DD-PBE0 on HSE06 geometries gives the F_O-N_O associate in ferroelectric orthorhombic HfO2 (charge +1, spin 1/2, on the O site with 3 Hf at a mean 2.10 Å and the O site with 3 Hf at a mean 2.10 Å, about C1 symmetry, nucleus: F with 3 Hf at 2.13 to 2.34 Å, part of the defect, 2.86 Å from the atom with the most spin) (remark: the electron may be partly the host's own) an isotropic ¹⁹F hyperfine coupling a of -7.23 MHz, an axial ¹⁹F hyperfine coupling b (A∥ = a + 2b) of 1.84 MHz and a net spin on the atom (in its Voronoi cell) of -0.002 electrons.